Ta11W [Cmmm, no. 65] by r2SCAN (remark: metallic, and in good metals electrons carry most of the heat) -> K/G 3.07, longitudinal sound velocity 4.22 km s⁻¹, transverse sound velocity 2.01 km s⁻¹, average sound speed v_avg 2.26 km s⁻¹, T_Debye 258 K, κ_min 0.67 W/mK